{"compound": "gaseous [(GaI3)2]⁺", "system": "doublet, rearranged, cation of: gallium triiodide dimer", "method": "ωB97X-D3(BJ)", "Ga-Ga distance [Å]": 3.243, "shortest Ga-I distance [Å]": 2.416}